Simulation summary

We ran r²SCAN+rVV10 on a-Ta20.9Ti9O70.1 (remark: a learned potential made the glass) and found that its ρ is 6.697 g/cc, its Young's modulus is 94.3 GPa, its average cation coordination number is 5.68, its mean bond length is 1.956 Å and its per-atom formation energy is -3.09 eV atom⁻¹.
We ran r²SCAN+rVV10 on a-Zn29.4In13.8Ga2.8O54.1 (remark: a learned potential made the glass) and found that its ρ is 5.915 g/cc, its Young's modulus is 90.3 GPa, its average cation coordination number is 4.53, its mean bond length is 2.038 Å and its per-atom formation energy is -1.63 eV atom⁻¹.
When a-Y–Al–O–N (39.8 at.% Y, 5.4 at.% Al, 28.5 at.% O and 26.3 at.% N) is calculated with DFT (r2SCAN) (remark: a learned potential made the glass), the static relative permittivity ε_r is 20.1.
We ran r²SCAN+rVV10 on amorphous As37Te40Se23 (remark: a learned potential made the glass) and found that its ρ is 5.089 g/cc, its Young's modulus is 17.5 GPa, its mean number of nearest neighbours is 2.42, its mean bond length is 2.583 Å and its per-atom formation energy is 0.0604 eV atom⁻¹.
We ran DFT (r2SCAN) on a-GeSeS (atomic ratio Ge:Se:S = 48:5:47) (remark: a learned potential made the glass) and found that its static relative permittivity ε_r is 16.6.
We ran r²SCAN+rVV10 on amorphous Zr76Hf12Ti12 oxide (remark: a learned potential made the glass) and found that its ρ is 5.841 g/cc, its Young's modulus is 143 GPa, its average cation coordination number is 6.54, its mean bond length is 2.115 Å and its per-atom formation energy is -3.63 eV atom⁻¹.
We ran r²SCAN+rVV10 on a-SiN0.562 (mass density 2.684 g cm⁻³) (remark: a learned potential made the glass) and found that its Young's modulus is 174 GPa, its mean number of nearest neighbours is 3.62, its mean bond length is 1.999 Å, its per-atom formation energy is -0.513 eV atom⁻¹ and its p is -1.1 GPa.
We ran r²SCAN+rVV10 on amorphous Ge30Te70 (remark: a learned potential made the glass) and found that its ρ is 5.412 g/cc, its Young's modulus is 21.9 GPa, its mean number of nearest neighbours is 2.69, its mean bond length is 2.694 Å and its per-atom formation energy is 0.0625 eV atom⁻¹.
We ran r²SCAN+rVV10 on a-Al–Y–Si–B–O–N (20 at.% Al, 11 at.% Y, 5.9 at.% Si, 5.5 at.% B, 39.1 at.% O and 18.4 at.% N) (remark: a learned potential made the glass) and found that its ρ is 3.632 g/cc, its Young's modulus is 125 GPa, its average cation coordination number is 4.56, its mean bond length is 1.961 Å and its per-atom formation energy is -2.64 eV atom⁻¹.
When a-Si20.5Ba13.5Al4.6O61.4 is calculated with r²SCAN with HSE06's shift (remark: a learned potential made the glass), the calculated Tauc band gap is 5.99 eV and the RI at 633 nm is 1.636.
When a-Al21.7Zn16.9B4.8O56.6 is calculated with r²SCAN with HSE06's shift (remark: a learned potential made the glass), the RI at 633 nm is 1.735.
We ran r²SCAN+D3 on a-GeAsTeSe (atomic ratio Ge:As:Te:Se = 8:19:21.9:51.1) (remark: a learned potential made the glass) and found that its calculated bandgap energy with band tails omitted is 1.38 eV.
We ran r²SCAN with HSE06's shift on amorphous Sb35Se65 (remark: a learned potential made the glass) and found that its RI at 1550 nm is 3.274.
When a-Al21Ge11.1Na5.5Ti2O60.4 is calculated with r²SCAN with HSE06's shift (remark: a learned potential made the glass), the calculated Tauc band gap is 4.72 eV and the RI at 633 nm is 1.708.
When amorphous WCoB alloy (atomic ratio W:Co:B = 58:13:29) is calculated with DFT (r2SCAN) (remark: a learned potential made the glass), the ρ is 15.66 g/cc, the mean number of nearest neighbours is 11.7, the mean bond length is 2.603 Å and the per-atom formation energy is 0.0990 eV atom⁻¹.
We ran hybrid DFT (HSE06) on a-GeSbSe (atomic ratio Ge:Sb:Se = 12:15:73) (remark: a learned potential made the glass) and found that its calculated bandgap energy with band tails omitted is 2.02 eV.
We ran r²SCAN with HSE06's shift on amorphous Si53Zr24Al23 oxide (remark: a learned potential made the glass) and found that its calculated Tauc band gap is 5.66 eV and its RI at 633 nm is 1.649.
We ran r²SCAN+rVV10 on a-Zr–Al–Hf–O–N (18.4 at.% Zr, 11.9 at.% Al, 8 at.% Hf, 43.8 at.% O and 17.9 at.% N) (remark: a learned potential made the glass) and found that its ρ is 5.990 g/cc, its Young's modulus is 154 GPa, its average cation coordination number is 5.68, its mean bond length is 2.070 Å and its per-atom formation energy is -2.92 eV atom⁻¹.
We ran DFT (r2SCAN) on amorphous Hf81Y19 oxide (remark: a learned potential made the glass) and found that its static relative permittivity ε_r is 18.8.
When a-GaGeAsSe (atomic ratio Ga:Ge:As:Se = 6:26:24:44) is calculated with a learned potential, the ρ is 4.562 g/cc, the number density of atoms is 36.24 atoms/nm³ and the mean number of nearest neighbours per atom is 2.944.
When a-GeAsS (atomic ratio Ge:As:S = 19:49:32) is calculated with r²SCAN with HSE06's shift (remark: a learned potential made the glass), the RI at 1550 nm is 3.119.
We ran r²SCAN+rVV10 on a-Ba20Hf13.6Zr6.4O60 (remark: a learned potential made the glass) and found that its ρ is 6.508 g/cc, its Young's modulus is 64.3 GPa, its average cation coordination number is 6.24, its mean bond length is 2.448 Å and its per-atom formation energy is -3.46 eV atom⁻¹.
When a-Sn26.1Ga5.6In3.1O65.2 is calculated with DFT (r2SCAN) (remark: a learned potential made the glass), the static relative permittivity ε_r is 13.2.
When amorphous In69Zn23Sn8 oxide is calculated with r²SCAN with HSE06's shift (remark: a learned potential made the glass), the RI at 633 nm is 2.143.